Calculated properties

Calculations on a (101̄0) slab of Ag₂AuGaLa₄ in R3̄m, No. 166 (7.6 Å thin film) with hybrid DFT (HSE06) (remark: doubtful: it includes the strain energy of another functional's geometry) yield a γ_surf of 0.91 J/m².
With hybrid DFT (HSE06), we obtain for a (100) slab of vanadium(III) oxyfluoride in P4₁2₁2, No. 92 (9.2 Å thin film) a γ_surf of 1.02 J/m².
Calculations on a (101̄0) slab of PTe₂Y₃ in P3̄m1, No. 164 (7.1 Å thin film) with r²SCAN+SOC yield a γ_surf of 1.09 J/m².
Calculations on a (010) slab of Ni₅Ru in Pmmn, No. 59 (3.7 Å thin film) with hybrid DFT (HSE06) (remark: doubtful: it includes the strain energy of another functional's geometry) yield a γ_surf of 1.83 J/m².
With BEEF-vdW, we obtain for a (101̄0) slab of La₃SSb₂ in P3̄m1, No. 164 (15.3 Å thin film) (remark: doubtful: it includes the strain energy of another functional's geometry) a γ_surf of 1.20 J/m².
With DFT-PBEsol, we obtain for a (100) slab of IrMg₂Si₂ in P4/mbm, No. 127 (15.5 Å thin film) a γ_surf of 1.74 J/m².
Calculations on a (100) slab of BeMgO₄Zn₂ in I4̄2m, No. 121 (8.8 Å thin film) with SevenNet-l3i5 (machine-learned potential) yield a γ_surf of 2.46 J/m².
With PET-OMat-S (machine-learned potential), we obtain for the (10-10) surface of Y2Co3Ge in P63/mmc (4.5 Å film) a γ_surf of 1.22 J/m².
With r²SCAN+rVV10, we obtain for a (110) slab of MoNb₂Ni in P4/mmm, No. 123 (9.1 Å thin film) a γ_surf of 2.66 J/m².
Calculations on a (100) slab of GaInSSe in Pmn2₁, No. 31 (5.8 Å thin film) with DFT-PBEsol yield a γ_surf of 0.62 J/m².
With PET-MAD-S 1.6 (machine-learned potential), we obtain for a (112̄0) slab of C₄SiTaZr₂ in P3m1, No. 156 (6.8 Å thin film) a γ_surf of 1.78 J/m².
Calculations on a (010) slab of IrNi₅ in Cm, No. 8 (3.8 Å thin film) with DFT (r2SCAN) (remark: doubtful: the cell isn't fully relaxed) yield a γ_surf of 2.44 J/m².